First-principles data

When a (101) slab of tetragonal ScCo2Ni2InSn2 (#115) is calculated with r2SCAN meta-GGA, the surface formation energy is 1.24 J/m2.
When a (2-1-13) slab of rhombohedral Fe8Ga (#148) is calculated with r2SCAN meta-GGA, the surface formation energy is 2.34 J/m2.
When a (110) slab of tetragonal BaTb2PdO5 (#127) is calculated with r2SCAN meta-GGA, the surface formation energy is 1.53 J/m2.
We ran r2SCAN meta-GGA on a (11-23) slab of rhombohedral Zr3N (#167) and found that its surface formation energy is 1.84 J/m2.
When the (001) surface of MgGa2O4 (P4122) is calculated with r2SCAN meta-GGA, the surface formation energy is 1.38 J/m2.
When a (10-3) slab of monoclinic Bi3AsSe3 (#11) is calculated with r2SCAN meta-GGA, the surface formation energy is 0.16 J/m2.
We ran r2SCAN+rVV10 on a (111) slab of monoclinic GeC6As2H18Cl4 (#14) and found that its surface formation energy is 0.15 J/m2.
We ran r2SCAN+rVV10 on a (120) slab of wurtzite-stannite Ag2HgSnSe4 (remark: perhaps lowered by a distortion) and found that its surface formation energy is 0.29 J/m2.